We ran optB88-vdW on PtAgCuZn [Pmm2] (remark: doubtful: it includes the strain energy of another functional's geometry) and found that its formation enthalpy is -0.1 eV atom⁻¹.
We ran LAK on an isolated sheet of ordered W0.5Mo0.5Te0.5S1.5 (remark: doubtful: it includes the strain energy of another functional's geometry) and found that its formation enthalpy is -0.7 eV atom⁻¹.
When ordered Hf0.5Ti0.5SeTe [Pm] is calculated with rev-vdW-DF2, the formation enthalpy is -1.0 eV atom⁻¹.
When kieserite-type MgH2SeO5 [C2/c] is calculated with MACE-MPA-0 (machine-learned potential), the formation enthalpy is -1.5 eV atom⁻¹. Measurements on MgH2SeO5 (phase not stated) find a formation enthalpy of -1298.2 kJ/mol (powder, 298.15 K, solution calorimetry).
When Ti12BCSi4 [P-62m] is calculated with DFT-LDA (remark: doubtful: it includes the strain energy of another functional's geometry), the formation enthalpy is -0.7 eV atom⁻¹.
We ran rSCAN on ordered Sn0.125Si0.375Ge0.5 [I-42m] (remark: doubtful: it includes the strain energy of another functional's geometry) and found that its formation enthalpy is 0.0 eV atom⁻¹.
When Ge3Hf3N8 [C2] is calculated with PET-MAD-S 1.6+D3(BJ) (machine-learned potential), the formation enthalpy is -1.0 eV atom⁻¹.
We ran r²SCAN on ThCr2Si2-type LaNi2As2 and found that its formation enthalpy is -0.9 eV atom⁻¹.
When NiAl7 [I4/mmm] is calculated with MACE-MPA-0 (machine-learned potential), the formation enthalpy is -0.1 eV atom⁻¹.
We ran r2SCAN+rVV10 on NiCoB2 [P21/m] (remark: doubtful: it includes the strain energy of another functional's geometry) and found that its formation enthalpy is -0.3 eV atom⁻¹.
When ordered InP0.8Sb0.2 [I-4m2] is calculated with PET-OMat-S (machine-learned potential), the formation enthalpy is -0.2 eV atom⁻¹.
We ran DFT-LDA on CsTlClI [P4mm] (remark: doubtful: it includes the strain energy of another functional's geometry) and found that its formation enthalpy is -1.4 eV atom⁻¹.